According to PBE+D3, Na4PNF2 (P3m1) (remark: doubtful: it includes the strain energy of another functional's geometry) has a heat of formation of -1.32 eV per atom.